Relaxed structures from a DFT study of interstitial K near the interface of SiO2 on Si(001) (model 2)

They can include metastable forms and reference structures, such as a clean host or a free molecule. Learned potentials proposed many of the starting structures, and made any amorphous part.

A periodic cell (H6KO84Si167, charge +1), relaxed in r2SCAN:
258
Lattice="12.1738 0 0 0 12.1738 0 0.0833 -0.0539 29.9199" pbc="T T T"
H 12.109 8.182 0.051
Si 9.06 6.964 0.225
Si 7.018 10.755 0.545
Si 4.082 5.25 0.672
O 7.841 7.949 0.668
Si 0.93 0.414 0.804
O 8.586 5.59 0.937
H 3.516 1.238 1.122
Si 10.039 3.015 1.08
O 3.83 6.802 1.056
Si 11.156 7.766 1.095
O 2.036 11.43 1.14
Si 4.902 1.766 1.222
Si 12.175 4.103 1.222
Si 10.901 11.653 1.249
Si 7.302 8.855 1.945
O 2.97 9.11 1.885
Si 6.137 0.063 2.215
Si 8.718 4.598 2.233
Si 1.12 2.342 2.288
Si 4.722 3.766 2.371
Si 3.521 7.659 2.412
Si 9.907 1.158 2.472
Si 12.041 6.077 2.464
Si 10.983 9.669 2.463
Si 2.501 10.575 2.454
Si 6.722 4.287 3.534
Si 5.57 8.012 3.502
Si 7.918 0.676 3.633
Si 9.019 9.205 3.62
Si 4.339 11.509 3.613
Si 2.938 3.016 3.675
Si 1.778 6.69 3.705
Si 10.257 5.472 3.819
Si 0.621 10.24 3.826
Si 11.632 1.825 3.865
Si 6.114 6.142 4.893
Si 3.661 1.178 4.97
Si 7.295 2.494 4.987
Si 2.376 4.852 5.046
Si 9.623 7.367 5.041
Si 4.922 9.727 5.011
Si 8.477 11.011 5.016
Si 0.031 12.124 5.125
Si 10.959 3.67 5.151
Si 1.203 8.448 5.165
Si 5.47 1.849 6.342
Si 4.273 5.499 6.301
Si 1.876 0.584 6.411
Si 9.098 3.055 6.42
Si 7.839 6.725 6.4
Si 11.482 7.911 6.43
Si 3.083 9.117 6.396
Si 6.685 10.379 6.398
Si 10.318 11.563 6.402
Si 0.601 4.291 6.48
Si 6.075 0.032 7.731
Si 4.865 3.68 7.707
Si 3.658 7.295 7.733
Si 9.721 1.218 7.759
Si 1.235 2.421 7.764
Si 8.487 4.896 7.758
Si 12.127 6.113 7.811
Si 7.263 8.555 7.763
Si 10.92 9.754 7.779
Si 2.465 10.944 7.768
Si 7.898 0.609 9.102
Si 11.57 1.807 9.111
Si 3.051 3.065 9.107
Si 6.67 4.274 9.113
Si 10.303 5.491 9.149
Si 1.815 6.744 9.115
Si 5.439 7.948 9.116
Si 9.089 9.152 9.123
Si 0.605 10.362 9.11
Si 4.269 11.604 9.116
Si 2.427 4.903 10.445
Si 6.074 6.13 10.449
Si 12.184 -0.007 10.505
Si 3.645 1.238 10.492
Si 7.26 2.412 10.455
Si 10.931 3.63 10.455
Si 9.711 7.35 10.484
Si 1.211 8.566 10.502
Si 4.849 9.788 10.478
Si 8.508 10.982 10.49
Si 9.095 2.983 11.786
Si 0.59 4.284 11.78
Si 4.26 5.512 11.801
Si 7.876 6.771 11.82
Si 6.667 10.41 11.832
Si 1.837 0.61 11.881
Si 5.456 1.83 11.872
Si 11.529 7.98 11.852
Si 3.029 9.225 11.861
Si 10.353 11.542 11.863
Si 8.445 4.851 13.031
Si 12.112 6.106 13.117
Si 3.686 7.368 13.117
Si 9.704 1.177 13.199
Si 1.228 2.49 13.151
Si 4.871 3.7 13.184
Si 7.332 8.641 13.195
Si 6 -0.012 13.264
Si 10.975 9.769 13.325
Si 2.42 10.987 13.347
Si 10.207 5.456 14.384
Si 1.803 6.784 14.358
Si 11.567 1.872 14.464
Si 3.053 3.092 14.526
Si 6.727 4.294 14.518
Si 5.512 7.993 14.495
Si 7.86 0.538 14.564
Si 9.115 9.208 14.68
Si 0.596 10.413 14.773
Si 4.237 11.551 14.772
Si 2.505 5.04 15.719
Si 7.378 2.444 15.821
Si 10.885 3.688 15.776
Si 6.366 6.24 15.791
Si 9.397 7.146 15.794
Si 12.143 0.223 16.019
Si 3.636 1.343 16
Si 1.183 8.407 15.957
Si 4.848 9.597 16.105
Si 8.469 11.014 16.13
O 7.886 6.683 16.431
Si 0.405 4.909 16.831
Si 11.585 7.122 16.928
Si 4.233 6.086 17.001
Si 10.085 0.282 17.215
Si 5.571 2.001 17.203
Si 9.297 2.563 17.189
Si 3.219 8.252 17.307
Si 1.737 1.076 17.384
Si 6.737 10.006 17.525
O 5.398 3.395 18.027
H 2.1 -0.013 18.325
O 6.01 0.899 18.32
O 0.503 4.243 18.363
Si 4.357 4.464 18.65
O 11.492 7.485 18.559
O 8.987 3.181 18.728
O 10.683 9.991 18.718
Si 1.517 3.027 18.81
O 3.01 8.512 18.925
O 2.989 3.665 18.987
Si 5.946 11.618 19.017
O 9.03 7.976 19.264
Si 7.435 8.45 19.287
Si 10.65 11.531 19.261
Si 10.56 8.536 19.363
O 6.476 7.127 19.458
K 10.471 5.367 19.602
O 4.443 11.398 19.602
O 12.113 11.895 19.874
O 5.003 4.979 20.039
O 0.979 2.675 20.29
Si 8.984 2.895 20.333
O 6.931 11.597 20.302
Si 3.049 8.3 20.534
O 9.579 11.606 20.485
Si 5.563 6.382 20.598
H 7.283 9.195 20.554
O 10.55 2.699 20.712
O 8.14 1.633 20.79
O 11.156 8.555 20.855
O 2.333 0.022 20.962
O 4.282 7.319 20.96
O 1.599 7.767 21.045
Si 3.668 11.267 21.017
Si 8.193 0.036 21.073
O 8.422 4.233 21.084
O 3.276 9.721 21.246
Si 0.753 12.05 21.276
Si 12.008 2.569 21.413
Si 0.132 7.811 21.732
O 6.524 5.951 21.84
O 11.771 6.264 21.792
O 0.098 1.128 22.086
O 0.597 10.751 22.191
O 4.628 11.703 22.232
Si 7.416 4.68 22.321
O 12.102 3.744 22.491
H 8.109 11.938 22.504
O 6.547 3.376 22.72
Si 11.996 5.247 23.042
O 0.087 8.499 23.201
Si 12.204 10.093 23.545
O 8.274 5.127 23.616
O 1.183 5.729 23.723
Si 4.62 -0.021 23.783
O 4.974 1.549 23.796
O 10.705 10.664 23.772
Si 6.136 2.611 24.097
O 10.804 5.403 24.094
O 3.146 11.864 24.384
O 9.651 3.152 24.748
Si 9.453 4.762 24.676
O 5.723 11.378 24.653
O 7.408 1.841 24.756
O 0.976 10.435 24.815
O 8.217 10.623 24.794
O 5.617 6.337 24.942
O 3.269 5.156 25.004
O 6.338 8.859 24.964
Si 9.746 11.058 25.023
O 5.556 3.725 25.1
O 9.716 0.507 25.197
Si 1.693 5.367 25.208
Si 8.892 1.887 25.423
Si 6.74 10.368 25.376
Si 4.778 5.069 25.501
Si 2.384 10.936 25.463
O 0.986 3.955 25.617
Si 6.049 7.578 25.888
O 3.308 9.673 25.87
O 9.192 5.409 26.127
O 1.324 6.601 26.192
O 10.332 10.152 26.219
O 2.914 2.437 26.58
O 7.373 7.211 26.735
O 0.444 1.534 26.811
Si 1.375 2.885 26.784
O 2.129 11.728 26.842
O 4.852 7.886 26.928
O 8.772 2.196 26.999
O 6.682 10.518 27.003
O 4.753 5.154 27.113
H 3.617 2.624 27.212
Si 8.269 6.003 27.318
Si 3.729 8.979 27.284
O 12.022 8.476 27.484
Si 1.1 7.412 27.587
Si 11.133 9.848 27.579
Si 0.901 0.207 27.66
O 7.309 4.789 27.814
O 2.426 8.283 27.936
O 12.011 11.183 27.859
O 5.412 2.91 28.09
O 1.121 3.669 28.156
Si 5.765 4.498 28.175
O 5.487 0.284 28.261
O 4.411 10.044 28.308
Si 5.824 10.859 28.368
O 9.284 0.138 28.482
Si 8.871 1.705 28.523
O 9.152 6.598 28.538
O 0.908 6.26 28.722
O 10 9.771 28.759
Si 5.851 1.661 29.043
O 1.286 0.727 29.149
O 7.448 1.802 29.276
Si 1.294 4.773 29.303
O 9.861 2.645 29.387
O 5.47 5.131 29.621
Si 9.387 11.084 29.578
O 2.867 4.71 29.748

A periodic cell (H6KO84Si167, charge +1), relaxed in r2SCAN:
258
Lattice="12.1738 0 0 0 12.1738 0 0.0833 -0.0539 29.9199" pbc="T T T"
H 12.117 8.182 0.052
Si 9.066 6.952 0.213
Si 7.025 10.751 0.539
Si 4.096 5.245 0.671
O 7.849 7.941 0.655
Si 0.931 0.412 0.815
O 8.594 5.582 0.934
H 3.522 1.229 1.118
Si 10.056 3.013 1.09
O 3.846 6.797 1.055
Si 11.162 7.758 1.091
O 2.039 11.424 1.136
Si 4.906 1.759 1.22
Si 0.02 4.098 1.217
Si 10.905 11.647 1.254
Si 7.311 8.843 1.936
O 2.978 9.1 1.881
Si 6.142 0.054 2.212
Si 8.728 4.592 2.232
Si 1.129 2.336 2.296
Si 4.73 3.757 2.371
Si 3.531 7.651 2.411
Si 2.507 10.566 2.448
Si 9.915 1.152 2.478
Si 12.051 6.069 2.461
Si 10.988 9.658 2.462
Si 6.732 4.272 3.533
Si 5.581 7.999 3.5
Si 7.925 0.661 3.634
Si 9.027 9.188 3.617
Si 4.347 11.495 3.611
Si 2.95 3.003 3.68
Si 1.79 6.677 3.703
Si 10.269 5.458 3.819
Si 0.631 10.224 3.824
Si 11.641 1.813 3.872
Si 6.123 6.126 4.892
Si 3.671 1.161 4.973
Si 7.302 2.477 4.988
Si 2.386 4.838 5.049
Si 9.633 7.35 5.041
Si 4.932 9.712 5.011
Si 8.486 10.993 5.014
Si 0.042 12.106 5.125
Si 10.967 3.655 5.155
Si 1.215 8.431 5.165
Si 5.481 1.828 6.346
Si 4.286 5.479 6.304
Si 1.888 0.561 6.414
Si 9.106 3.033 6.422
Si 7.851 6.702 6.4
Si 11.494 7.887 6.43
Si 3.097 9.093 6.399
Si 6.697 10.358 6.401
Si 10.329 11.539 6.4
Si 0.612 4.27 6.483
Si 6.089 0.01 7.735
Si 4.876 3.658 7.711
Si 3.674 7.27 7.741
Si 9.733 1.192 7.758
Si 1.245 2.397 7.767
Si 8.495 4.872 7.76
Si 12.137 6.088 7.814
Si 7.273 8.529 7.764
Si 10.931 9.727 7.779
Si 2.476 10.918 7.771
Si 7.915 0.581 9.106
Si 11.579 1.777 9.113
Si 3.062 3.037 9.11
Si 6.683 4.246 9.12
Si 1.828 6.712 9.116
Si 5.459 7.915 9.127
Si 9.102 9.118 9.122
Si 0.615 10.331 9.111
Si 4.285 11.572 9.117
Si 10.314 5.458 9.151
Si 3.661 1.205 10.489
Si 7.284 2.386 10.46
Si 10.94 3.596 10.461
Si 2.437 4.871 10.452
Si 6.093 6.095 10.47
Si 9.721 7.314 10.486
Si 1.221 8.532 10.502
Si 4.864 9.756 10.483
Si 8.519 10.943 10.487
Si 12.19 12.133 10.506
Si 9.111 2.957 11.809
Si 0.598 4.246 11.785
Si 4.269 5.476 11.81
Si 7.905 6.725 11.845
Si 11.54 7.935 11.848
Si 6.686 10.367 11.837
Si 1.852 0.568 11.872
Si 5.481 1.788 11.862
Si 3.041 9.185 11.86
Si 10.356 11.503 11.864
Si 1.241 2.441 13.143
Si 8.492 4.819 13.087
Si 12.12 6.066 13.126
Si 3.689 7.332 13.13
Si 9.7 1.131 13.207
Si 4.901 3.652 13.171
Si 7.341 8.596 13.207
Si 10.978 9.721 13.312
Si 2.43 10.945 13.34
Si 6.022 12.123 13.262
Si 11.582 1.794 14.45
Si 1.803 6.737 14.367
Si 3.085 3.023 14.498
Si 6.736 4.264 14.529
Si 10.264 5.421 14.458
Si 5.516 7.945 14.507
Si 7.857 0.515 14.596
Si 9.127 9.171 14.682
Si 0.597 10.357 14.753
Si 4.258 11.495 14.754
Si 2.561 4.98 15.669
Si 10.942 3.593 15.787
Si 6.357 6.196 15.82
Si 9.396 7.123 15.837
Si 7.37 2.436 15.855
Si 12.147 0.147 16.015
Si 3.655 1.271 15.978
Si 1.189 8.37 15.955
Si 4.857 9.553 16.107
Si 8.48 10.975 16.145
O 7.879 6.648 16.45
Si 0.623 4.474 16.892
Si 4.224 6.015 17.039
Si 11.508 7.321 17.061
Si 10.092 0.268 17.23
Si 5.552 1.959 17.221
Si 9.315 2.561 17.191
Si 3.221 8.212 17.295
Si 1.776 0.912 17.362
O 12.116 5.856 17.547
Si 6.751 9.928 17.525
O 5.271 3.284 18.127
O 6.06 0.825 18.27
H 2.142 11.96 18.257
Si 1.422 3.017 18.506
O 11.325 7.985 18.549
O 9.068 3.261 18.712
Si 4.239 4.383 18.716
O 2.99 8.525 18.9
Si 6.025 11.564 19.004
O 2.838 3.624 19.071
O 9.951 10.173 19.112
Si 7.286 8.369 19.341
Si 10.501 11.678 19.386
O 6.298 7.066 19.475
O 8.868 7.846 19.454
Si 10.271 8.679 19.539
K 10.475 5.498 19.607
O 4.532 11.347 19.61
O 0.362 3.033 19.763
O 12.068 11.7 19.85
O 4.862 4.92 20.11
O 7.073 11.586 20.25
Si 8.815 3.055 20.312
Si 2.958 8.328 20.507
O 7.817 1.858 20.646
Si 5.395 6.347 20.641
H 7.05 9.153 20.572
O 9.644 0.022 20.666
O 2.345 0.021 20.797
O 10.27 2.829 20.988
O 8.227 4.425 20.974
O 4.108 7.278 20.98
O 1.463 7.884 20.965
O 11.008 8.672 20.968
Si 3.673 11.265 20.973
Si 8.102 0.319 21.082
Si 11.87 2.737 21.206
O 3.242 9.735 21.227
Si 0.773 12.094 21.168
O 0.212 1.321 21.75
Si 12.224 7.93 21.75
O 11.704 6.387 21.822
O 6.338 5.993 21.919
O 4.578 11.727 22.217
O 0.066 3.873 22.274
Si 7.331 4.771 22.322
O 0.646 10.967 22.288
H 7.934 0.122 22.521
O 6.57 3.416 22.769
Si 12.012 5.294 22.985
O 0.122 8.636 23.203
O 8.28 5.224 23.553
Si 12.221 10.222 23.578
O 1.172 5.789 23.71
Si 4.602 0.004 23.769
O 4.962 1.571 23.76
O 10.706 10.754 23.78
O 10.821 5.319 24.047
Si 6.108 2.632 24.118
O 3.14 11.906 24.402
Si 9.425 4.788 24.628
O 5.712 11.389 24.619
O 9.551 3.175 24.717
O 7.34 1.84 24.822
O 8.207 10.646 24.768
O 6.333 8.873 24.948
O 0.96 10.515 24.881
O 3.255 5.228 25.003
O 5.637 6.338 24.965
Si 9.727 11.098 25.029
O 5.497 3.734 25.112
O 9.676 0.541 25.226
Si 1.673 5.406 25.193
Si 8.841 1.914 25.444
Si 6.73 10.386 25.351
Si 4.754 5.096 25.516
Si 2.392 10.986 25.497
O 0.987 3.977 25.586
Si 6.055 7.6 25.888
O 3.308 9.71 25.876
O 9.181 5.456 26.076
O 1.288 6.622 26.191
O 10.315 10.175 26.213
O 2.926 2.483 26.539
O 7.38 7.257 26.744
O 0.461 1.559 26.805
Si 1.385 2.915 26.758
O 4.848 7.906 26.916
O 2.165 11.77 26.886
O 8.775 2.239 27.019
O 6.673 10.536 26.978
O 4.724 5.166 27.129
H 3.625 2.621 27.189
Si 8.27 6.026 27.291
Si 3.729 8.999 27.282
O 12.019 8.501 27.485
Si 1.093 7.432 27.588
Si 11.132 9.875 27.567
Si 0.906 0.237 27.669
O 7.297 4.813 27.768
O 12.013 11.211 27.836
O 2.425 8.3 27.928
O 5.423 2.917 28.083
O 1.136 3.703 28.128
Si 5.763 4.508 28.165
O 5.504 0.295 28.259
O 4.418 10.055 28.311
Si 5.833 10.868 28.358
O 9.28 0.154 28.486
Si 8.875 1.723 28.535
O 9.159 6.584 28.526
O 0.919 6.279 28.729
O 10.005 9.79 28.752
Si 5.86 1.673 29.044
O 1.268 0.752 29.164
O 7.454 1.824 29.291
Si 1.307 4.786 29.295
O 9.877 2.65 29.398
O 5.488 5.125 29.622
Si 9.39 11.096 29.578
O 2.879 4.713 29.745

A periodic cell (H6KO84Si167, charge +1), relaxed in r2SCAN:
258
Lattice="12.1738 0 0 0 12.1738 0 0.0833 -0.0539 29.9199" pbc="T T T"
H 12.122 8.18 0.051
Si 9.069 6.958 0.213
Si 7.029 10.748 0.545
Si 4.091 5.241 0.66
O 7.849 7.943 0.658
Si 0.935 0.408 0.799
O 8.594 5.584 0.926
O 3.833 6.791 1.046
H 3.524 1.229 1.111
Si 10.047 3.008 1.071
Si 11.163 7.761 1.089
O 2.041 11.423 1.133
Si 4.909 1.758 1.211
Si 0.008 4.097 1.217
Si 10.908 11.647 1.246
Si 7.309 8.845 1.937
O 2.974 9.102 1.876
Si 6.143 0.057 2.209
Si 8.723 4.592 2.221
Si 1.124 2.335 2.284
Si 4.728 3.758 2.361
Si 3.525 7.65 2.401
Si 2.506 10.567 2.445
Si 9.911 1.153 2.465
Si 12.044 6.071 2.458
Si 10.987 9.662 2.458
Si 6.727 4.28 3.524
Si 5.574 8.003 3.491
Si 7.922 0.671 3.627
Si 9.023 9.198 3.613
Si 4.343 11.503 3.604
Si 2.944 3.01 3.666
Si 1.782 6.684 3.697
Si 10.259 5.465 3.811
Si 0.626 10.234 3.818
Si 11.634 1.82 3.86
Si 6.115 6.134 4.884
Si 3.664 1.171 4.961
Si 7.297 2.488 4.979
Si 2.379 4.846 5.037
Si 9.625 7.359 5.034
Si 4.924 9.719 5
Si 8.479 11.005 5.008
Si 10.96 3.665 5.145
Si 0.033 12.118 5.117
Si 1.206 8.441 5.157
Si 5.471 1.843 6.334
Si 4.274 5.492 6.294
Si 1.878 0.58 6.403
Si 9.097 3.052 6.414
Si 7.839 6.72 6.392
Si 11.485 7.905 6.422
Si 3.086 9.11 6.386
Si 6.686 10.372 6.388
Si 10.32 11.558 6.393
Si 0.603 4.287 6.472
Si 6.074 0.025 7.721
Si 9.722 1.215 7.749
Si 4.864 3.673 7.7
Si 3.658 7.288 7.725
Si 1.237 2.417 7.756
Si 8.483 4.892 7.753
Si 12.128 6.108 7.804
Si 7.262 8.549 7.754
Si 10.921 9.748 7.77
Si 2.466 10.937 7.757
Si 7.897 0.604 9.089
Si 11.571 1.804 9.101
Si 3.051 3.059 9.104
Si 6.665 4.27 9.109
Si 10.302 5.487 9.139
Si 1.816 6.739 9.108
Si 5.438 7.942 9.107
Si 9.088 9.147 9.111
Si 0.606 10.355 9.099
Si 4.266 11.599 9.107
Si 7.256 2.405 10.444
Si 10.931 3.627 10.445
Si 2.428 4.9 10.442
Si 6.063 6.126 10.449
Si 12.186 -0.012 10.491
Si 3.641 1.228 10.487
Si 9.707 7.346 10.474
Si 1.207 8.561 10.495
Si 4.844 9.781 10.467
Si 8.51 10.978 10.475
Si 9.095 2.97 11.77
Si 0.589 4.283 11.771
Si 4.249 5.518 11.812
Si 7.873 6.762 11.809
Si 11.523 7.972 11.843
Si 6.665 10.41 11.81
Si 10.359 11.535 11.847
Si 1.831 0.601 11.878
Si 5.453 1.826 11.862
Si 3.023 9.223 11.855
Si 8.442 4.835 13.013
Si 1.224 2.488 13.139
Si 12.107 6.1 13.113
Si 3.655 7.375 13.134
Si 6.002 -0.018 13.248
Si 9.716 1.168 13.184
Si 4.864 3.693 13.179
Si 7.323 8.639 13.17
Si 10.979 9.766 13.311
Si 2.411 10.976 13.347
Si 10.209 5.416 14.367
Si 1.764 6.8 14.39
Si 7.873 0.518 14.538
Si 11.574 1.86 14.46
Si 3.038 3.103 14.517
Si 6.731 4.275 14.504
Si 5.499 8.023 14.48
Si 9.107 9.203 14.646
Si 0.592 10.386 14.783
Si 4.233 11.568 14.757
Si 2.472 5.043 15.719
Si 6.339 6.245 15.736
Si 9.402 7.136 15.726
Si 7.409 2.416 15.803
Si 10.893 3.664 15.791
Si 12.168 0.207 16.003
Si 3.636 1.361 15.985
Si 1.119 8.391 16.033
Si 4.825 9.625 16.101
Si 8.476 10.996 16.111
O 7.879 6.672 16.393
Si 0.396 4.877 16.884
Si 4.212 6.119 16.961
Si 11.507 7.053 17.004
Si 10.121 0.212 17.199
Si 5.576 2.051 17.165
Si 9.329 2.483 17.191
Si 3.204 8.271 17.308
Si 1.764 1.038 17.389
Si 6.699 10.095 17.518
O 5.488 3.51 17.9
H 2.151 12.088 18.28
O 5.925 1.016 18.368
O 0.566 4.175 18.37
Si 4.397 4.495 18.587
O 11.169 7.276 18.622
O 8.985 3.065 18.736
K 8.649 5.658 18.727
O 10.825 9.894 18.686
Si 1.594 2.991 18.818
O 3.088 3.608 18.902
O 3.051 8.51 18.935
Si 5.959 11.719 19.023
Si 10.722 11.438 19.224
O 8.887 8.238 19.445
Si 10.497 8.506 19.43
Si 7.283 8.629 19.372
O 6.474 7.185 19.48
O 4.494 11.387 19.637
O 12.158 11.875 19.849
O 5.06 4.992 19.979
O 1.166 2.678 20.339
O 7.002 11.751 20.255
Si 9.149 2.904 20.356
O 9.619 11.468 20.422
Si 3.053 8.291 20.544
O 10.725 2.814 20.633
Si 5.564 6.387 20.606
H 6.939 9.325 20.626
O 11.161 8.559 20.885
O 2.367 0.005 20.967
O 8.431 1.613 20.951
O 8.461 4.224 21.044
O 4.273 7.289 20.984
O 1.597 7.769 21.024
Si 3.697 11.251 21.039
Si 8.312 0.005 21.075
O 3.305 9.705 21.26
Si 0.78 12.048 21.263
Si 12.133 2.614 21.402
Si 0.135 7.783 21.734
O 6.562 5.927 21.806
O 11.79 6.248 21.795
O 0.123 1.138 22.044
O 0.608 10.757 22.185
Si 7.46 4.653 22.296
O 4.66 11.677 22.255
O 12.22 3.727 22.54
H 8.185 11.79 22.474
O 6.582 3.354 22.688
Si 12.034 5.243 23.034
O 0.121 8.494 23.198
Si 12.224 10.085 23.536
O 8.307 5.101 23.595
O 1.203 5.761 23.736
Si 4.643 -0.023 23.799
O 4.995 1.547 23.787
O 10.722 10.651 23.768
Si 6.165 2.603 24.076
O 10.837 5.374 24.091
O 3.167 11.865 24.395
O 7.431 1.829 24.738
O 9.675 3.136 24.749
Si 9.483 4.746 24.665
O 5.744 11.388 24.682
O 0.993 10.437 24.808
O 8.235 10.611 24.795
O 5.629 6.342 24.925
O 3.291 5.141 24.994
O 6.347 8.86 24.965
Si 9.766 11.044 25.02
O 5.591 3.729 25.069
O 9.736 0.492 25.198
Si 1.716 5.369 25.207
Si 8.911 1.872 25.416
Si 6.761 10.364 25.385
Si 4.802 5.064 25.481
Si 2.397 10.932 25.464
O 1.009 3.957 25.615
Si 6.06 7.574 25.883
O 3.318 9.667 25.872
O 9.203 5.401 26.111
O 1.364 6.593 26.209
O 10.349 10.136 26.216
O 2.924 2.425 26.597
O 7.384 7.2 26.727
O 0.457 1.53 26.803
Si 1.385 2.883 26.781
O 2.139 11.719 26.846
O 4.864 7.878 26.925
O 8.775 2.182 26.992
O 6.712 10.503 27.012
O 4.782 5.144 27.094
H 3.631 2.637 27.216
Si 8.286 5.995 27.305
Si 3.744 8.974 27.285
O 12.044 8.472 27.488
Si 1.123 7.408 27.595
Si 11.15 9.841 27.577
Si 0.91 0.205 27.656
O 7.331 4.78 27.812
O 12.017 11.182 27.857
O 2.445 8.283 27.951
O 5.43 2.904 28.082
O 1.116 3.666 28.152
Si 5.785 4.492 28.165
O 5.507 0.276 28.253
O 4.431 10.038 28.306
Si 5.843 10.851 28.368
O 9.291 0.127 28.479
Si 8.88 1.695 28.516
O 9.168 6.593 28.526
O 0.921 6.26 28.733
O 10.014 9.762 28.757
Si 5.865 1.654 29.035
O 1.289 0.727 29.146
O 7.461 1.797 29.277
Si 1.302 4.766 29.299
O 9.874 2.635 29.378
O 5.479 5.126 29.609
Si 9.399 11.074 29.573
O 2.877 4.694 29.737
